DFT results

compound & symmetry & system & functional & remark & result \\
\hline
ScPt5Sb & P4/mmm & - & HSE06 & - & stiffness matrix element C33 277.5 GPa; stiffness matrix element C44 94.14 GPa; Poisson's ratio (Voigt–Reuss–Hill average) 0.319; aggregate compressional wave velocity V_P 4.396 km/s; polycrystalline shear wave velocity 2.268 km/s; Debye temperature (elastic) 293.1 K \\
HgCdSTe & R3m, #160 & - & optB88-vdW & - & ΔE_f -0.31 eV/atom \\
Ta2MnCuPt12 & I4/mmm, #139 & - & PBEsol & - & mean atomic volume 14.9 Å^3/atom \\
Fe2P2O7 (ferrous pyrophosphate) & C2/m, #12 & +1% uniaxial strain along [010], other dimensions held & TASK & doubtful: this method may have relaxed the cell to another structure than the given one & calculated E_gap 0.66 eV \\
Be2SnGePAs3 & P1, #1 & - & optB86b-vdW & - & calculated E_gap 0.69 eV \\
Bi3SbSeTe5 & R3m, #160 & +3% biaxial strain in the (0001) plane & PET-OMat-S+D3(BJ) (machine-learned potential) & - & strain energy 8.663 meV/atom; half-trace of the in-plane stress tensor (compression negative) 1.406 GPa \\
V3Zn2 & I4/mmm, #139 & +1% uniaxial strain along [110] & PET-MAD-S 1.6 (machine-learned potential) & - & strain energy -0.274 meV/atom; stress along the uniaxial loading direction (positive for tension) -0.704 GPa \\
MgMo5Te8 & F-43m, #216 & - & PBEsol & - & arithmetic mean of the Voigt and Reuss shear moduli 14.16 GPa; Young's modulus (Voigt–Reuss–Hill average) 40.32 GPa; stiffness matrix element C11 108.8 GPa; stiffness matrix element C12 78.33 GPa; stiffness matrix element C44 13.48 GPa; Poisson's ratio (Voigt–Reuss–Hill average) 0.424 \\
Na2YSbO4 & P2/m, #10 & - & MACE-MPA-0 (machine-learned potential) & - & mean atomic volume 14.5 Å^3/atom \\
Ga4BPAs4 & Imm2, #44 & - & PBE0 & - & calculated E_gap 1.65 eV \\
Pb6SSe4Te & P3m1 & -1.2% biaxial strain in the (0001) plane & GFN1-xTB (tight binding) & - & strain energy 1.806 meV/atom; half-trace of the in-plane stress tensor (compression negative) -0.943 GPa \\
Sc4CoAu2Ga & R-3m, #166 & - & SG4 & - & mean atomic volume 17.8 Å^3/atom \\